Computed values

* NaMgAs [P4/nmm], (001) surface: r²SCAN+rVV10 IP from the functional used for the slab 3.10 eV, EA (slab functional) 1.39 eV
* ThNiAs2 [P4/nmm, No. 129]: r²SCAN (remark: the magnetic order is undecided) net spin moment 0.07 μ_B/atom